First-principles data

Formula; Space group; System; Theory; Remark; Calculated E_g [eV]
F10 P1 Sb1; P1̄, #2; cell parameters taken from BiPF₁₀; PBE0@PBE; -; 7.24
SnTe; -; sheet, +0.75% uniaxial strain in its plane, at right angles to a shortest lattice vector; HSE06@PBE; doubtful: the k-points may have missed a band edge, or a crossing of bands; 0.82
Co1 Ni3; R3̄m, #166; uniaxially strained by -1% along [0001]; DFT (PBEsol); -; 0.00
GeTi3O8; Immm; -; LDA (VWN); -; 1.30